DFT results

[PBEsol] Pd5Sn, (110) film, about 9 Å thick ({111} on the underlying cubic axes), with Cu for the outermost Pd: workfunction = 4.7 eV